{"compound": "K2Hg2Te2Se", "space_group": "C2/m", "method": "r2SCAN+rVV10 shifted to the HSE06 gap", "calculated absorption threshold measured from the band-gap energy [eV]": 0.25, "energy at which direct absorption first reaches 10 per micrometre [eV]": 1.73, "direct optical absorption coefficient α at λ = 589 nm [per μm]": 14, "maximum theoretical PV efficiency for a 0.5-micrometer-thick absorber (direct absorption only) [%]": 25.3}
{"compound": "TlAuPuSe3", "space_group": "Cmcm", "method": "r2SCAN+rVV10", "electric field gradient Vzz at Tl [×10²¹ V/m²]": -6.07, "asymmetry parameter η of the Tl EFG tensor": 0.93}
{"compound": "Cu2Au5Al2", "space_group": "P1", "method": "r2SCAN meta-GGA", "atomic volume [Å^3/atom]": 15.6}
{"compound": "cubic Al2Mg", "space_group": "Fd-3m, no. 227", "method": "r2SCAN meta-GGA", "Drude plasma frequency [eV]": 8.06, "RMS Fermi velocity [×10⁵ m/s]": 11.4, "ρ0 × λ [×10⁻¹⁶ Ω m²]": 8.95}
{"compound": "triclinic C10H12N4O5S", "space_group": "P1, no. 1", "method": "HSE06 hybrid DFT", "calculated energy gap [eV]": 4.18}
{"compound": "orthorhombic IrHoSi", "space_group": "Pnma, no. 62", "method": "r2SCAN meta-GGA", "elastic constant C44 [GPa]": 112, "elastic constant C55 [GPa]": 90.8, "elastic constant C66 [GPa]": 95.0}
{"compound": "monoclinic HfPuK2Se4", "space_group": "P2/m, no. 10", "method": "r2SCAN+rVV10", "minimum hafnium–selenium bond distance d_min [Å]": 2.71, "minimum plutonium–selenium bond distance d_min [Å]": 2.92, "minimum potassium–selenium bond distance d_min [Å]": 3.17}
{"compound": "tetragonal Al2Cu4Ca", "space_group": "I4/mmm, no. 139", "method": "r2SCAN meta-GGA", "electric field gradient Vzz at Ca [×10²¹ V/m²]": -0.52, "asymmetry parameter η of the Ca EFG tensor": 0.00, "Ca quadrupolar coupling magnitude [MHz]": 0.513, "highest ν_NQR(Ca) [MHz]": 0.110, "electric field gradient Vzz at Cu [×10²¹ V/m²]": 2.05, "asymmetry parameter η of the Cu EFG tensor": 0.17}
{"compound": "trigonal FeRaAtO6", "space_group": "P312, no. 149", "method": "r2SCAN+U", "energy above hull (E_hull) [meV/atom]": 40, "ρ_calc [g/cm^3]": 6.52, "ΔHf (incl. SOC) [eV atom⁻¹]": -1.302}
{"compound": "orthorhombic Ir3NiY4", "space_group": "Pmmm, no. 47", "method": "r2SCAN meta-GGA", "bandgap calculated with spin–orbit coupling (SOC) [eV]": 0.00}
{"compound": "K2Ce2SnSe6", "space_group": "C2/m", "method": "r2SCAN+rVV10", "splitting of the top two valence bands [eV]": 0.86}
{"compound": "tetragonal GaCu2Zr2", "space_group": "P4/mbm, no. 127", "method": "r2SCAN meta-GGA", "Drude plasma frequency [eV]": 3.00, "RMS Fermi velocity [×10⁵ m/s]": 3.02, "ρ0 × λ [×10⁻¹⁶ Ω m²]": 17.6, "lowest free-carrier plasma energy [eV]": 2.31, "ωp,max [eV]": 4.04, "ρλ product along the best axis [×10⁻¹⁶ Ω m²]": 9.89}